Calculated properties

GeHf3O8 (I-42m, no. 121), Nb(Hf), site 4d at 0 0.5 0.25 / DD-RSH-CAM / (+1/0) charge transition level above the VBM: 4.25 eV / (+1/0) charge transition level below the CBM: 3.26 eV / (0/-1) charge transition level above the VBM: 4.93 eV / (0/-1) charge transition level below the CBM: 2.58 eV
(011) AlVZr surface (Imma, no. 74), outermost layer a half-occupied layer of Zr, subsurface Al and, on the other side, outermost layer a half-occupied layer of Zr, subsurface V2Al / r²SCAN / surface energy γ̄ (mean of top and bottom surfaces): 2.04 J m-2 / average isotropic surface stress (positive = tensile): 1.4 N/m